Calculated properties

Compound  System  Method  Remark  Result
amorphous oxide with a metal composition of In:Ga:Zn = 1:3:6  O atom (bonded to 1 Ga and 2 Zn at 1.81 to 1.93 Å), undefected host, quenched structure no. 1  LAK on r2SCAN geometries  such values missed their lab check; a learned potential made the glass  C_Q(¹⁷O) 4.73 MHz
bare Co(0001)  ordered monolayer of the sulfonic acid C18H38O3S (R-SO3H → RSO3* + ½ H2, R = octadecyl), 3.81 molecules per nm², 1 per cell  r2SCAN+rVV10 on rev-vdW-DF2 geometries  not checked against measurements  reaction energy per molecule relative to the uncoated surface and gas-phase molecules (negative = favorable) -2.84 eV; work function of the unfunctionalized surface 5.11 eV
the gas-phase dissociative ionization e⁻ + CHF2I → CHFI + F⁺ + 2 e⁻  -  B2GP-PLYP-D3(BJ)//ωB97X-D3(BJ)  this method's mean absolute error is over its lab check's limit  thermochemical threshold Eth(0 K) 22.23 eV
polar orthorhombic Pca2₁ ZrO₂ with La on an Zr site paired with a vacant O site at the 180° domain wall on (010)  same tetragonal distortion in both domains, no polar-layer offset, q = +1, complex at nonpolar parent coordinates (0, 0, 0) and (0.25, -0.25, 0.25), 3-coordinate O site, 54 Å² of DW per complex, DW motion without O leaving its cation tetrahedron  LDA on r2SCAN+rVV10 geometries  not checked against measurements  domain-wall propagation barrier in the absence of the defect, at equal wall area 0.174 eV
clean tungsten (110) surface  reaction Mo(CO)6 → Mo(CO)5* + CO* at a full inhibitor layer of iodoethane (bound by EtI → C2H4* + I* + ½ H2; 2.7 per nm²), less one molecule per cell,, at a gas pressure of 10 Pa, in a 1.48 nm² simulation cell  transition-state theory on rev-vdW-DF2//r2SCAN+rVV10  not checked against measurements; an upper limit; other bonds change too; the inhibitors move aside, over an unknown barrier; the reference layer relaxed to a lower form; with estimated vibrations  log10(r_net / s⁻¹) per site at 150 °C, competing reactions neglected 4.2; log10(r_net / s⁻¹) per site at 250 °C, competing reactions neglected 4.2; log10(r_net / s⁻¹) per site at 350 °C, competing reactions neglected 4.1
gas-phase reaction Rh(EtCp)(cod) → Rh(CH3)(cod) + cyclo[C(CH2)CHCHCHCH]  cod: 1,5-cyclooctadiene  ωB97M(2)//PBE0-D3(BJ)  not checked against measurements  molar enthalpy of reaction at 298 K 348.3 kJ/mol
free pair of neutral helium and magnesium atoms  lowest-energy electronic state found  scalar-relativistic r2SCAN  -  ε_HOMO(R = 0.6 Å) -4.07 eV; ε_HOMO(R = 0.7 Å) -4.08 eV; ε_HOMO(R = 0.8 Å) -4.05 eV; ε_HOMO(R = 0.9 Å) -4.00 eV; ε_HOMO(R = 1 Å) -3.96 eV; ε_HOMO(R = 1.1 Å) -3.93 eV
a-InGaZnO₄ at a low density of 5.24 g/cm³  O atom (neighbours Ga at 1.91 Å (which has 4 O), In at 2.14 Å (5 O), In at 2.25 Å (6 O), In at 2.38 Å (5 O); 2.7 Å from the defect) at an O vacancy holding one H (charge +1; as H on metal; the missing O was bonded to 2 In and 1 Ga; nearest metals Ga at 1.8 Å, In at 2.3 Å, In at 2.4 Å, Ga at 3.3 Å and In at 3.4 Å)  LAK ΔSCF on r2SCAN geometries  not checked against measurements; a learned potential made the glass; without the cell's charged background, about 0.2 eV higher per unit of positive charge  ΔBE(O 1s) relative to the O mean in the defect-free film 0.19 eV
loss of one H atom from adsorbed CHCHCHC to the surface, forming CHCHCC* and H*, on Al-terminated Al₃Ti(110)  -  harmonic transition-state theory on optB88-vdW//rev-vdW-DF2  the same calculation in rev-vdW-DF2 missed its lab check on barriers  log10 k_fwd (s⁻¹) at 200 °C 3.9; log10 k_fwd (s⁻¹) at 300 °C 5.5; log10 k_fwd (s⁻¹) at 400 °C 6.7; log₁₀(k_−1/s⁻¹), reverse step, per site with θ = 1 for each reacting adsorbate, T = 300 °C 10.1
sulfur on Co sites in the CoAl(110) / Si-terminated 3C-SiC(111) coincidence interface  Γ = 1/0.90 atoms/nm², 8:11 interface supercell, twisted by 12.4°, SiC lattice strained 3.1% and -3.3%  PBEsol  not checked against measurements; an idealized interface, with no sites tried inside the SiC; the host has moments that may be an artifact; the interface was relaxed in a higher electronic state  solute binding energy at the most stable site relative to a substitutional site in bulk CoAl, negative if bound -2.41 eV
the reaction Ru(C2H4)Cl3* → RuCl3* + C2H4* on Al-terminated RuAl(100)  -  harmonic transition-state theory on rev-vdW-DF2  this method missed its lab check on barriers; a bond is so stretched that an adsorbate may be little more than its pieces  log₁₀(k_−1/s⁻¹), reverse step, per site with θ = 1 for each reacting adsorbate, T = 300 °C 8.1
rearranged F-containing amorphous SiO₂ after replacement of 4.1 O/nm² with 2 F each  lateral cell area of 1.45 nm²  r2SCAN+rVV10  a rebuilt layer, which a real surface needn't reach; one patch of a glass that a learned potential made  number of broken back bonds per cell 1
CH₃CO* on Pt(111)  -  RPBE//rev-vdW-DF2  the same calculation in rev-vdW-DF2 missed its lab check  formation energy relative to CH₄(g), H₂O(g) and H₂(g) 2.48 eV
Nb-doped InGaZnO₄ (R3m, 11.1% of In sites substituted, 1.4×10²¹ cm⁻³)  gallium and zinc occupying different crystal layers, neutral dopant superlattice, r2SCAN cell parameters of the undoped host, site symmetry m (Cs), SOC excluded  TASK on r2SCAN geometries  the same calculation in HSE06 missed its lab check; another form is close in energy, and other methods may prefer it; dopant states pin the Fermi level, so the carrier count is an estimate  Fermi level relative to the valence band maximum 3.630 eV; shift of the absorption edge to higher energy 0.963 eV; optical effective mass of the conduction electrons 0.440 mₑ; unscreened plasma frequency 1.61 eV
acetone adsorbed on bare anatase TiO2(101)  intact molecule, surface coverage 0.86 nm^-2  r2SCAN+rVV10  -  adsorption-induced deformation energy of the surface 0.23 eV; deformation energy of the adsorbate 0.04 eV; interaction energy (E_int) of the distorted fragments, adsorbate and surface -1.46 eV; E_ads,nl (nonlocal dispersion part of the adsorption energy) -0.30 eV
NiCl₂(10-14) slab  reaction Ni* + DME(g) → Ni(DME)* (DME = 1,2-dimethoxyethane) at a top Ni atom (originally bonded to 5 Cl), lateral cell area of 1.44 nm²  HSE06-D3(BJ)//r2SCAN+rVV10  not checked against measurements  reaction energy of the ligand uptake step -1.03 eV